Computed values

According to PBEsol against the same structure, CaBe2Ge2-type YIr2Si2 (compare: structure) has an energy in PBEsol above the lower structure in its try's report of 29 meV per atom. According to HSEsol, orthorhombic CsTbZnSe3 in Cmcm, orthorhombic (remark: 4f levels left out) has a computed least direct gap of 2.99 eV. According to r2SCAN+U, Fe2(OH)F5 in C2 has a density of 3.77 g/cm³ and an energy above competing phases of -4 meV/atom. At the HSE06 level, Rb2MgCdBr6 in P4/m shows a computed band gap of 3.2 eV.